Q: What does transition-state theory on rev-vdW-DF2//r2SCAN+rVV10 give for the reaction O-W(NtBu)2(NMe2)* + H2O → O-W(NtBu)2(OH)* + HNMe2 (co-reactant's ligand exchange; following O-H* + W(NtBu)2(NMe2)2 → O-W(NtBu)2(NMe2)* + HNMe2; the grafted W is bonded to one O and one OH of the surface) on a-InGaZnO4 with 6.9 OH/nm² (1.16 nm² supercell) (remark: r2SCAN+rVV10 missed its lab check on barriers; a higher saddle may lie on the way; one patch of a glass that a learned potential made)?
A: The log10 r (r in s⁻¹ per free site), from the gas phase at 1 Torr and 200 °C is -1.6, the log10 r (r in s⁻¹ per free site), from the gas phase at 1 Torr and 300 °C is -1.1, the log10 r (r in s⁻¹ per free site), from the gas phase at 1 Torr and 400 °C is -0.7, the log10[k(100 °C)/s⁻¹], starting from the adsorbed state is -2.7, the log10[k(200 °C)/s⁻¹], starting from the adsorbed state is 0.5 and the log10[k(300 °C)/s⁻¹], starting from the adsorbed state is 2.5.

Task: estimate the transition-state theory on rev-vdW-DF2//r2SCAN+rVV10 result for the reaction O-WF5* + SiH4 → O-WHF4* + SiH3F (ligand swap with a co-reactant; following O-H* + WF6 → O-WF5* + HF; the grafted W is bonded to one O of the surface) on α-cristobalite SiO2(101) with 4.9 single silanols per nm² (1.63 nm² cell) (remark: not checked against measurements).
Answer: log10[k(300 °C)/s⁻¹], starting from the adsorbed state 1.0 and log10[k(400 °C)/s⁻¹], starting from the adsorbed state 2.4